{"formula": "CdRhF₆", "sg": "#148", "xc": "r2SCAN", "remark": "the magnetic order is undecided", "total magnetic moment per atom [μ_B/atom]": 0.12}
{"formula": "Rb₂KAu₆", "sg": "#123", "xc": "r2SCAN", "total magnetic moment per atom [μ_B/atom]": 0.00}
{"formula": "Hf₂SbS₄Br₃", "sg": "#147", "xc": "PBE", "total magnetic moment per atom [μ_B/atom]": 0.00}
{"formula": "(N₂S₃)(HSO₄)", "sg": "#2", "xc": "r2SCAN+D4", "total magnetic moment per atom [μ_B/atom]": 0.00}
{"formula": "LaBTe₃", "sg": "#155", "xc": "rev-vdW-DF2", "total magnetic moment per atom [μ_B/atom]": 0.00}
{"formula": "AgSbI₂F₆", "sg": "#10", "xc": "r2SCAN", "total magnetic moment per atom [μ_B/atom]": 0.00}
{"formula": "Li₂Nb₂CN₂", "sg": "#186", "xc": "r2SCAN", "total magnetic moment per atom [μ_B/atom]": 0.00}
{"formula": "Ca2Nb2O7", "sg": "Fd-3m", "xc": "r2SCAN", "total magnetic moment per atom [μ_B/atom]": 0.00}
{"formula": "Cs₃Bi₂Cl₆F₃", "sg": "#164", "xc": "r2SCAN+rVV10", "total magnetic moment per atom [μ_B/atom]": 0.00}
{"formula": "(CNCl)4(CCl4)", "sg": "I-4", "xc": "r2SCAN+rVV10", "total magnetic moment per atom [μ_B/atom]": 0.00}
{"formula": "rhombohedral La₂Co₇", "experimental value": "La2Co7 (P63/mmc): saturation moment per atom 0.733 μB", "xc": "PBE", "total magnetic moment per atom [μ_B/atom]": 0.92}
{"formula": "NbVO₂", "sg": "#166", "xc": "PBE", "total magnetic moment per atom [μ_B/atom]": 0.00}
{"formula": "Ni3GeBiS2", "sg": "C2/m", "xc": "r2SCAN+rVV10", "total magnetic moment per atom [μ_B/atom]": 0.00}
{"formula": "vanadium(II) oxide (VO)", "sg": "#59", "xc": "HSE06", "total magnetic moment per atom [μ_B/atom]": 0.00}
{"formula": "Sr₂SnSe₄", "sg": "#88", "xc": "r2SCAN", "total magnetic moment per atom [μ_B/atom]": 0.00}
{"formula": "MnBe₂P₂", "sg": "#137", "xc": "r2SCAN+rVV10", "total magnetic moment per atom [μ_B/atom]": 0.00}